DFT results

Q: What does r2SCAN give for HfZr$_{4}$C$_{4}$ (space group I4/m)?
A: The density is 7.54 g/cm³, the energy above competing phases is 37 meV/atom, the cohesive energy is 7.56 eV/atom and the states at Fermi level is 0.24 per eV per atom.

Task: estimate the r2SCAN result for Zr2Ir (space group I4/mcm).
Answer: density 10.19 g/cm³, energy above competing phases 33 meV/atom, cohesive energy 6.90 eV/atom and states at Fermi level 0.97 per eV per atom

Q: What does r2SCANh give for Ca7GeMo8O32 (space group P1)?
A: The density is 4.36 g/cm³ and the energy above competing phases is 37 meV/atom.

Task: estimate the r2SCAN result for ZrMoN$_{2}$ (space group P6$_{3}$/mmc) (non-spin-polarized).
Answer: density 8.13 g/cm³, cohesive energy 6.24 eV/atom and states at Fermi level 0.237 per eV per atom

Task: estimate the r2SCAN+rVV10 result for Na$_{2}$VO$_{3}$ (space group Pnma).
Answer: density 3.36 g/cm³, energy above competing phases 24 meV/atom and cohesive energy 4.99 eV/atom

Task: estimate the r2SCAN+rVV10 result for LaCoN3 (space group C2/m).
Answer: density 5.15 g/cm³, energy above competing phases 49 meV/atom and cohesive energy 5.35 eV/atom

Task: estimate the r2SCAN result for Hf$_{3}$In$_{5}$ (space group Cmmm).
Answer: density 10.62 g/cm³, energy above competing phases 49 meV/atom, cohesive energy 4.09 eV/atom and states at Fermi level 0.44 per eV per atom

Q: What does r2SCAN give for Y3Pd5 (space group P-62m)?
A: The density is 8.23 g/cm³, the energy above competing phases is 25 meV/atom, the cohesive energy is 5.01 eV/atom and the states at Fermi level is 0.49 per eV per atom.

Q: What does r2SCAN give for TbMn$_{4}$Si$_{2}$ (space group P4$_{2}$/mnm)?
A: The density is 6.43 g/cm³, the energy above competing phases is -30 meV/atom and the states at Fermi level is 0.49 per eV per atom.

Q: What does r2SCAN give for Cu$_{9}$Si (space group Cmmm)?
A: The density is 8.66 g/cm³, the energy above competing phases is 20 meV/atom, the cohesive energy is 3.99 eV/atom and the states at Fermi level is 0.29 per eV per atom.

Task: estimate the r2SCANh result for La$_{12}$Ag$_{3}$InGe$_{4}$S$_{28}$ (space group P3).
Answer: density 4.84 g/cm³ and energy above competing phases 50 meV/atom

Q: What does r2SCAN+rVV10 give for Pd$_{6}$AgHg$_{5}$ (space group P2/m)?
A: The density is 14.31 g/cm³, the energy above competing phases is -5 meV/atom, the cohesive energy is 3.05 eV/atom and the states at Fermi level is 0.23 per eV per atom.

Task: estimate the r2SCAN result for Cd$_{24}$Zn$_{7}$VO$_{32}$ (space group Cm).
Answer: density 6.39 g/cm³, energy above competing phases 61 meV/atom, cohesive energy 3.38 eV/atom and states at Fermi level 0.05 per eV per atom

Q: What does r2SCAN+rVV10 give for CoTaTe3 (space group P21/m)?
A: The density is 7.99 g/cm³, the energy above competing phases is 44 meV/atom, the cohesive energy is 4.47 eV/atom and the states at Fermi level is 0.31 per eV per atom.

Q: What does r2SCAN give for ZrV$_{2}$Se$_{4}$ (space group Cm)?
A: The density is 5.71 g/cm³, the energy above competing phases is -1 meV/atom and the cohesive energy is 4.87 eV/atom.

Q: What does r2SCAN+U give for Ca3MgFe2(CO3)6 (space group P-1)?
A: The density is 3.14 g/cm³ and the energy above competing phases is 1 meV/atom.